First-principles data

| formula | symmetry | method | compression modulus [GPa] |
|---|---|---|---|
| Mn3CrSe6 | R-3 | r2SCAN | 51 |
| Co2 Mg1 Y1 | P2/m | r2SCAN | 78 |
| Al8 Cr2 Fe2 Y1 | Fmmm | r2SCAN | 104 |
| CuBO3 | R-3c | r2SCAN+U | 181 |
| Fe2 H3 K1 Mn3 O11 | P6_3/m | r2SCAN+U | 126 |
| S3 Sc1 Tm1 | Pnma | r2SCAN | 82 |
| Mn4 Nb3 Sb4 Zr1 | P-43m | PBEsol | 147 |
| Fe4 Re1 | I4/mmm | r2SCAN | 219 |
| ordered Sr0.5Ca0.5S | I4_1/amd | r2SCAN | 56 |
| C1 Fe2 Si1 Tb1 | Cmcm | r2SCAN | 143 |
| Ba1 K3 Mo2 Nb2 O12 | Fdd2 | r2SCAN | 187 |
| LaFeGa2Al4 | P4/mmm | PBEsol | 92 |
| As1 Ga1 Mn2 Ni2 | P2_1/m | r2SCAN | 119 |
| Ba1 Pt2 Si2 | I4/mmm | r2SCAN | 50 |
| Co9 Ti1 V2 | P-3m1 | r2SCAN | 210 |
| N1 O2 Y1 Zr1 | Pna2_1 | r2SCAN | 188 |